Calculations on Ga2AlTe3 (#12) with r2SCAN+D3(BJ)+SOC (remark: doubtful: it includes the strain energy of another functional's geometry) yield a heat of formation of -0.4 eV atom⁻¹.
With DFT-HSE06, we obtain for Ga3AlP3As (#8) (remark: doubtful: it includes the strain energy of another functional's geometry) a heat of formation of -0.6 eV atom⁻¹.
With DFT (LDA), we obtain for ZnPbAs2 (#160) (remark: doubtful: it includes the strain energy of another functional's geometry) a heat of formation of 0.0 eV atom⁻¹.
With PET-OMat-S (machine-learned potential), we obtain for ZrPdSi2 (#166) a heat of formation of -0.6 eV atom⁻¹.